Computed values

crystal  symmetry  case  functional  result
Rh2Pt5  C2/m  uniaxially strained by +2% along [100]  LDA (VWN)  average DOS within approximately ±0.2 eV of the Fermi level 1.871 states/eV per atom
HfNbPtS6  P3m1  ε_biax = -3% in the (0001) plane  HSE06+D3(BJ)  computed energy gap 0.00 eV